Simulation summary

With DD-PBE0, we obtain for an O vacancy in amorphous In-Ga-Zn oxide (In:Ga:Zn = 1:3:2) (32 sampled sites that can trap electrons, Fermi level at the conduction band minimum) (remark: a learned potential made the glass; not checked against measurements) a site fraction with stable q = +2 of 3 %.
Calculations on oxygen vacancy in amorphous In–Sn–O (In:Sn = 5:1) (18 electron-trapping sites sampled, Fermi level at the CBM) with HISS (remark: a learned potential made the glass; not checked against measurements) yield a site fraction with stable q = +2 of 94 % and a site fraction with stable q = 0 of 6 %.